tetragonal rubidium strontium antimonide RbSrSb (P4/nmm, No. 129); PET-OMat-S (machine-learned potential); formation energy: -0.76 eV atom⁻¹
tetragonal Nb2Mo2V3CrC4 (I4mm, No. 107); HSE06; formation energy: -0.26 eV atom⁻¹
tetragonal hafnium nickel silicide HfNi2Si2 (I4/mmm, No. 139); WC (remark: doubtful: it includes the strain energy of another functional's geometry); formation energy: -0.81 eV atom⁻¹
tetragonal Ba4AgZn intermetallic (P4/mmm, No. 123); vdW-DF-cx; formation energy: -0.16 eV atom⁻¹
monoclinic HfSnSSe3 (Cm, No. 8); LDA; formation energy: -0.96 eV atom⁻¹
tetragonal cadmium tin sulfide Cd4SnS5 (I4/mmm, No. 139); revTPSS (remark: doubtful: it includes the strain energy of another functional's geometry); formation energy: -0.51 eV atom⁻¹
orthorhombic Ta2ZrAsP2 (Amm2, No. 38); optB88-vdW (remark: doubtful: it includes the strain energy of another functional's geometry); formation energy: -0.86 eV atom⁻¹
Ti4CuAg (Cmmm); PBEsol; formation energy: -0.08 eV atom⁻¹
rhombohedral Al2RuGa3 intermetallic (R-3m, No. 166); HSE06 (remark: doubtful: it includes the strain energy of another functional's geometry); formation energy: -0.10 eV atom⁻¹
ZrTi3Sb2P2 (P3m1); HSE06; formation energy: -1.09 eV atom⁻¹
monoclinic strontium calcium lead telluride Sr2CaPbTe4 (P2/m, No. 10); optPBE-vdW; formation energy: -1.44 eV atom⁻¹
trigonal Ag3CuAl2 intermetallic (P3m1, No. 156); HSE06 (remark: doubtful: it includes the strain energy of another functional's geometry); formation energy: 0.03 eV atom⁻¹